Th8PaNi18Ir27 (P6/mmm) | r2SCAN | crystallographic density Dx: 15.90 g/cm³ | E_compound − E_competing phases: 43 meV atom⁻¹ | cohesive energy of the solid: 6.64 eV per atom | electronic DOS g(EF): 0.66 per eV per atom
MoBiSbSe5 (P1, triclinic) | r²SCAN+rVV10 | crystallographic density Dx: 6.55 g/cm³ | E_compound − E_competing phases: 54 meV atom⁻¹ | cohesive energy of the solid: 3.56 eV per atom